First-principles data

Formula; Space group; Method; Remark; Highest-frequency Γ mode without LO–TO splitting [cm-1]
Al1 Ca1 Si1 Zn2; I-4m2, No. 119; PET-OMAD-S (machine-learned potential); without LO-TO splitting; 267
Al6 Fe1 Si2; P-62m, No. 189; DFT-PBEsol; without LO-TO splitting; 363
Au2 Ga1 Zr1; Fm-3m, No. 225; DFT-PBEsol; without LO-TO splitting; 142
C5 Hf1 Nb1 Ti3; I4mm, No. 107; DFT-PBEsol; without LO-TO splitting; 680
C2 Nb4 P1 Sn1; P-6m2, No. 187; SevenNet-l3i5 (machine-learned potential); without LO-TO splitting; 534
As2 La1 Zn1; P4/nmm, No. 129; DFT-PBEsol; without LO-TO splitting; 202
Co2 P2 Ti1; P-3m1, No. 164; PET-OMat-S (machine-learned potential); without LO-TO splitting; 414
InGaBi2; C2/m; SevenNet-0 (machine-learned potential); without LO-TO splitting; 122